Simulation summary

pristine surface of amorphous Al2O3, F atom (bonded to W; one of 4 alike) of intact adsorbed WF6, adsorbate coverage of 0.90 per nm²; HSE06 ΔSCF on r2SCAN+rVV10 geometries (remark: its lab check passed, but had no case like this; one small patch, and a learned potential made the glass; partly dissociated, with a bond stretched by over 18%; at best metastable, as a reacted form is lower; less sure, as electrons probably drifted into a level that the hole pulls down); F 1s BE (vs. E_vac of the adsorbate-free surface, one-point calibration to experiment): 691.77 eV
amorphous HfO2 with 6.7 F per nm², surface F atom (bonded to Hf; accepting an H bond from N; 1.7 Å below the adsorbate-free surface's top heavy atom) beside intact adsorbed HNMe2, coverage 0.84 per nm²; PBEsol ΔSCF on r2SCAN+rVV10 geometries (remark: its lab check passed, but had no case like this; one small patch, and a learned potential made the glass; the surface is metastable, as it has a lower form; a bond of the surface opens); F 1s BE (vs. E_vac of the adsorbate-free surface, one-point calibration to experiment): 690.43 eV
bare anatase TiO2(101), F atom (bonded to Si; one of 2 alike) of intact adsorbed SiF4, coverage 0.86 per nm²; HSE06 ΔSCF on r2SCAN+rVV10 geometries (remark: its lab check passed, but had no case like this; at best metastable, as a reacted form is lower); F 1s BE (vs. E_vac of the adsorbate-free surface, one-point calibration to experiment): 691.54 eV
clean AlN(10-10), F atom (bonded to Al of the surface; one of 2 alike) of reacted XeF2 (split into Xe (on Al) and 2 × F (on Al)), adsorbate coverage of 1.08 per nm²; PBEsol ΔSCF on r2SCAN+rVV10 geometries (remark: its lab check passed, but had no case like this; other products may be lower); F 1s BE (vs. E_vac of the adsorbate-free surface, one-point calibration to experiment): 689.00 eV
hydroxylated (-111) face of monoclinic-phase ZrO2 bearing 4.5 bridging OH groups per square nanometer, F atom (bonded to C; one of 3 alike) of intact adsorbed CF3COOH, adsorbate coverage of 0.75 per nm²; PBEsol ΔSCF on r2SCAN+rVV10 geometries (remark: its lab check passed, but had no case like this; at best metastable, as a reacted form is lower; a bond of the surface opens); F 1s BE (vs. E_vac of the adsorbate-free surface, one-point calibration to experiment): 692.61 eV
Si0.5Ge0.5(100), with OH on each dimer's Si and H on its Ge, on alternate sides of the row, F atom (bonded to Cl; accepting an H bond from O; one of 3 alike) of intact adsorbed ClF3, coverage 0.82 per nm²; HSE06 ΔSCF on r2SCAN+rVV10 geometries (remark: one random arrangement of the alloy; at best metastable, as a reacted form is lower; less sure, as electrons probably drifted into a level that the hole pulls down); F 1s BE (vs. E_vac of the adsorbate-free surface, one-point calibration to experiment): 688.21 eV